Computed values

| Compound | Space group | Case | Theory | Result |
|---|---|---|---|---|
| Ni-Cd-Ga-Bi compound NiCdGa₄Bi₄ | C222 | under 4.5 GPa | DFT (PBEsol) | longest distance from Ni to its first shell of neighbours 2.737 Å; change in volume -6.799 % |
| platinum nickel silicide (Pt₃NiSi₄) | Pmc2₁ | (001) in-plane biaxial strain of +0.75% | DFT (PBE) | longest distance from Ni to its first shell of neighbours 2.918 Å; strain normal to the (001) plane -0.742 % |
| iron nickel boride (FeNiB₂) | Pmc2₁ | -1.5% uniaxial strain parallel to [100] | DFT (PBE) | longest distance from Ni to its first shell of neighbours 2.165 Å; mean transverse strain 0.539 % |
| Co3NiSi8 | Cmmm | at 15 GPa | DFT (PBEsol) | longest distance from Ni to its first shell of neighbours 2.277 Å; change in volume -6.531 % |
| Co4NiSi10 | C2/m | -3.6% uniaxial strain along [010] | DFT (PBE) | longest distance from Ni to its first shell of neighbours 2.357 Å; mean transverse strain 1.316 % |
| nickel chromate | Cmcm | (001) in-plane biaxial strain of -0.8% | DFT-LDA | longest distance from Ni to its first shell of neighbours 1.963 Å; strain normal to the (001) plane 0.746 % |
| CoNiSi2 | P21 | +1% uniaxial strain along [001] | DFT (PBE) | longest distance from Ni to its first shell of neighbours 2.785 Å; mean transverse strain -0.327 % |
| ruthenium palladium nickel germanide (RuPdNi₂Ge₄) | Pm | (001) in-plane biaxial strain of -0.75% | DFT (PBEsol) | longest distance from Ni to its first shell of neighbours 2.604 Å; strain normal to the (001) plane 0.821 % |
| cobalt nickel silicide (CoNi₄Si₁₀) | Immm | +3% uniaxial strain parallel to [001] | DFT (PBE) | longest distance from Ni to its first shell of neighbours 2.394 Å; mean transverse strain -0.904 % |
| cobalt nickel silicide (CoNi₃Si₈) | Pmmm | +2.4% uniaxial strain parallel to [001] | DFT (PBEsol) | longest distance from Ni to its first shell of neighbours 2.359 Å; mean transverse strain -0.716 % |
| iron cobalt nickel boride (FeCo₂NiB₄) | Pm | (100) in-plane biaxial strain of -1.5% | DFT (PBE) | longest distance from Ni to its first shell of neighbours 2.146 Å; strain normal to the (100) plane 1.359 % |
| Co-Pt-Ni compound CoPt₇Ni₆ | C2/m | +0.5% uniaxial strain parallel to [001] | DFT-LDA | longest distance from Ni to its first shell of neighbours 2.681 Å; mean transverse strain -0.183 % |
| Ni₄GeSi₃ | Pm | (001) in-plane biaxial strain of +1% | DFT (PBE) | longest distance from Ni to its first shell of neighbours 2.844 Å; strain normal to the (001) plane -0.905 % |
| La-Ni-Al compound LaNiAl₂ | Cmmm | - | DFT (PBEsol) | longest distance from Ni to its first shell of neighbours 2.512 Å |
| TiNiSi4 | Amm2 | at 5 GPa | r2SCAN meta-GGA | longest distance from Ni to its first shell of neighbours 2.670 Å; change in volume -3.830 % |
| orthorhombic NiGe | Pnma | +3% biaxial strain in the (001) plane | DFT (PBEsol) | longest distance from Ni to its first shell of neighbours 2.829 Å; strain normal to the (001) plane -3.528 % |